DFT results

chalcopyrite MgSiAs₂ was studied in DFT (PBEsol), where its mean width of the phonons, as a share of their frequency, at 300 K by the Boltzmann equation in PBEsol equals 0.7 %, its lattice thermal conductivity in its worst direction at 300 K by the Boltzmann equation in PBEsol equals 10.76 W/(m K), its ratio of the best direction's lattice thermal conductivity to the worst's at 300 K by the Boltzmann equation in PBEsol equals 1.08, its lattice thermal conductivity in its best direction at 300 K by the Boltzmann equation in PBEsol equals 11.65 W/(m K), its free path beyond which half of the heat is carried at 300 K by the Boltzmann equation in PBEsol equals 132.0 nm and its mean lattice thermal conductivity with one isotope of each element at 300 K by the Boltzmann equation in PBEsol equals 11.47 W/(m K).